At the HSE06 level, Vac_Ba^0 in cubic Ba2O6ScSn (No. 225) (30-atom cell) shows an average DOS within approximately ±0.4 eV of the Fermi level of 0.649 states/eV per atom.
According to PBEsol, Zn_Al in tetragonal AlC2Hf (No. 123) (1 in 8) has an average DOS within approximately ±0.4 eV of the Fermi level of 0.511 states/eV per atom.
According to PBEsol, tetragonal AlBNb4 (No. 124) has an average DOS within approximately ±0.4 eV of the Fermi level of 0.575 states/eV per atom.
At the LDA level, monoclinic Cl2HTl (No. 11) shows a mh* (harmonic average over directions) of 0.886 m_0.
At the PBEsol level, a thin (010)-oriented layer of MoNbW2 (about 9 Å thick (on the ordered crystal's own axes), with V for the outermost Mo) shows an average DOS within approximately ±0.2 eV of the Fermi level of 0.818 states/eV per atom.
At the OFR2 level, Na_Ca in 6R-CaSi2 (No. 166) (1 in 8) shows an average DOS within approximately ±0.4 eV of the Fermi level of 0.133 states/eV per atom.
At the LAK level, At_i^0 in trigonal AtO6RhSr (No. 149) (27-atom cell, from the pure elements) (remark: doubtful: it includes the strain energy of another functional's geometry) shows a formation enthalpy of 4.69 eV.
At the r2SCAN+rVV10 level, a (110)-oriented surface of cubic Bi2Ni (No. 205) (4.6 Å film) (remark: doubtful: it includes the strain energy of another functional's geometry) shows a surface energy γ of 0.53 J/m².
According to SevenNet-l3i5 (machine-learned potential), cubic Fe9Se8 (No. 225) has a formation energy from the elements of -0.15 eV atom⁻¹.
According to HSE06, the (11-20) surface of Cd3ZnS4 (R3m) (8.1 Å film) has a surface energy γ of 0.37 J/m².
At the PBEsol level, tetragonal Au3Ti2 (No. 129) shows an average DOS within approximately ±0.2 eV of the Fermi level of 0.577 states/eV per atom, a spin polarisation of the electronic states near the Fermi level of 17.68 %, a Voigt–Reuss–Hill shear modulus of 58.13 GPa, an E_VRH of 156.6 GPa, an elastic stiffness c11 of 197.7 GPa and an elastic stiffness c12 of 171.9 GPa.
According to HSEsol, a vanadium atom occupying a W lattice site in alpha-O3W (No. 129) (1 in 8) (remark: doubtful) has a total spin magnetic moment of the cell of 0.500 Bohr magnetons and a maximum spin magnetic moment on a single atom of 0.089 Bohr magnetons.